a freestanding (011)-oriented ZrO₂ thin film 8 cation layers thick, cut from the ferroelectric orthorhombic Pca2_1 phase (polar axis c, with 1 × (O replaced by NH) on each face per 38 Å² cell) was studied in r²SCAN+rVV10 (remark: not checked against measurements; includes the effect of the field from its faces' net charge; it may have no barrier to the lower form; only metastable), where its excess stress per surface in the direction of the 5.27 Å cell edge (positive values tensile) equals -1.83 N/m, its surface excess stress per side of the slab, at right angles to the 5.27 Å cell axis (negative if compressive) equals 2.42 N/m and its magnitude of the excess shear stress per face along the 5.27 Å cell edge equals 2.05 N/m.